Simulation summary

## Li substituted at the Ti position in non-crystalline Ru50Ti50, mean of the per-site values
r²SCAN results
remark: a learned potential made the glass
Bader charge of Li: 0.82 e
Bader volume of Li: 2.9 Å³
magnetic moment on Li: 0 Bohr magnetons
minimum interatomic distance to Li: 2.45 Å

## monoclinic hafnia (space group P2_1/c), Li_i-Ba_Hf complex, charge -1, atom: Li with 5 O at 1.83 to 2.27 Å and 4 Hf at 2.62 to 2.78 Å, part of the defect
r²SCAN results
ground-state Bader charge of Li: 0.82 e

## diamond-cubic Ge (space group Fd-3m), Sn on Ge's site next to interstitial Li, at the measured lattice, charge +1, atom: Li with 9 Ge at 2.53 to 2.88 Å and 1 Sn at 2.89 Å, part of the defect
r²SCAN results
ground-state Bader charge of Li: 0.84 e

## CdSe (space group P63mc), interstitial Li at the I2 stacking fault on (0001), charge +1
r²SCAN (VASP) results
lithium Bader net charge at the most energetically favourable site within the fault: 0.9 e
minimum Li–Se separation for the most stable site within the fault: 2.598 Å
lithium Bader net charge away from the fault (bulk-like site): 0.9 e
shortest nearest-neighbour distance d(Li–Se) at a site remote from the fault: 2.612 Å

## α-quartz silicon dioxide (space group P3_221), Li_i-C_O complex, charge -1, atom: Li with 4 O at 1.76 to 2.19 Å, part of the defect
r²SCAN results
ground-state Bader charge of Li: 0.86 e

## orthorhombic MoN (molybdenum mononitride) (space group Pnma), vacancy-mediated Li diffusion, Mo-site substitution plus Mo vacancy, b < c < a cell convention
r²SCAN results
remark: a structure wasn't relaxed in its final electronic state
net Bader charge of the Li atom in the transition state: 0.87 e
Li magnetic moment at the saddle point: 0.01 Bohr magnetons
relaxation volume ΔV_rel at the transition state: -5.4 Å³
shortest Li-N interatomic distance at the saddle point: 2.00 Å
shortest Li-Mo interatomic distance at the saddle point: 2.52 Å

## Li atom inserted into amorphous Ti47N33O20, starting positions at the largest voids, after relaxation, mean over sites
r²SCAN results
remark: a learned potential made the glass
electrons lost by Li at the lowest-barrier hop's transition state (Bader analysis): 0.86 e
QTAIM atomic volume of Li at the saddle point of the hop with the smallest migration barrier: 2.9 Å³
magnetic moment of Li at the saddle point of the lowest-barrier hop: 0 Bohr magnetons
first-neighbor distance of Li at the saddle of the hop with the lowest activation energy: 1.83 Å